Computed values

formula  case  method  remark  NQCC C_Q for ¹⁷O [MHz]
amorphous phase of In-Ga-Zn-O with 4:1:1 cation stoichiometry  O atom (bonded to 1 In, 1 Ga and 1 Zn; 3.79 Å from the defect) at interstitial H (charge -1; as a hydroxyl; nearest metals Ga at 2.4 Å, In at 2.7 Å, In at 2.7 Å, In at 2.9 Å and In at 3.1 Å)  LAK on r2SCAN geometries  such values missed their lab check; a learned potential made the glass; metals trap two of the electrons, and in HSE06 such forms are almost never as stable as charge +1; includes a lasting rearrangement of the glass  4.78